* Pb2Ba3Cl10 (R-3m): r2SCAN+rVV10 highest phonon frequency 208 cm-1, highest longitudinal phonon frequency at gamma 208 cm-1, mean phonon frequency 120 cm-1, Debye temperature of the mean phonon frequency 229 K, widest phonon gap 0 cm-1, zero point energy 22.2 meV/atom
* Ag2CaS2 (P-3m1): DFT (r2SCAN) highest phonon frequency 301 cm-1, highest longitudinal phonon frequency at gamma 293 cm-1, mean phonon frequency 147 cm-1, Debye temperature of the mean phonon frequency 281 K, widest phonon gap 0 cm-1, zero point energy 27.3 meV/atom
* La2AuAs2O (C2/m): DFT (r2SCAN) (remark: has imaginary modes; may be too low, without LO-TO splitting) highest phonon frequency 391 cm-1
* Ga6Ca5O14 (Cmc2_1): DFT (r2SCAN) highest phonon frequency 802 cm-1, highest longitudinal phonon frequency at gamma 802 cm-1, mean phonon frequency 350 cm-1, Debye temperature of the mean phonon frequency 671 K, widest phonon gap 24 cm-1, zero point energy 65.0 meV/atom
* AgAlGeSe4 (I-4): r2SCAN+rVV10 highest phonon frequency 374 cm-1, highest longitudinal phonon frequency at gamma 374 cm-1, mean phonon frequency 169 cm-1, Debye temperature of the mean phonon frequency 323 K, widest phonon gap 63 cm-1, zero point energy 31.3 meV/atom
* VMnMg14O16 (P4/mmm): r2SCAN+U highest phonon frequency 688 cm-1, highest longitudinal phonon frequency at gamma 686 cm-1, mean phonon frequency 387 cm-1, Debye temperature of the mean phonon frequency 741 K, widest phonon gap 0 cm-1, zero point energy 71.9 meV/atom
* Fe2Se3 (C2/m): DFT (r2SCAN) (remark: may be too low, without LO-TO splitting) highest phonon frequency 235 cm-1
* IrGaYO6 (P-31c): DFT (r2SCAN) highest phonon frequency 744 cm-1, mean phonon frequency 366 cm-1, Debye temperature of the mean phonon frequency 703 K, widest phonon gap 31 cm-1, zero point energy 68.1 meV/atom, isochoric specific heat at 298 K 0.379 J/(g K)
* SnRb2Cl6 (Fm-3m): r2SCAN+rVV10 highest phonon frequency 338 cm-1, highest longitudinal phonon frequency at gamma 334 cm-1, mean phonon frequency 141 cm-1, Debye temperature of the mean phonon frequency 271 K, widest phonon gap 59 cm-1, zero point energy 26.3 meV/atom
* FeAlTeO6 (P-31c): r2SCAN+U highest phonon frequency 778 cm-1, mean phonon frequency 433 cm-1, Debye temperature of the mean phonon frequency 831 K, widest phonon gap 20 cm-1, zero point energy 80.5 meV/atom, isochoric specific heat at 298 K 0.508 J/(g K)
* MoZnCa2O6 (R3): DFT (r2SCAN) highest phonon frequency 804 cm-1, highest longitudinal phonon frequency at gamma 804 cm-1, mean phonon frequency 332 cm-1, Debye temperature of the mean phonon frequency 636 K, widest phonon gap 81 cm-1, zero point energy 61.7 meV/atom
* NaNi(SO4)F·2H2O (P2_1/m): r2SCAN+U highest phonon frequency 3637 cm-1, highest longitudinal phonon frequency at gamma 3637 cm-1, mean phonon frequency 794 cm-1, Debye temperature of the mean phonon frequency 1523 K, widest phonon gap 1733 cm-1, zero point energy 147.6 meV/atom